First-principles data

crystal  space group  system  theory  strain perpendicular to the (0001) plane [%]
rhombohedral Al4C3  R-3m, No. 166  (0001) biaxial strain, ε = -0.8%  GGA-PBEsol  0.238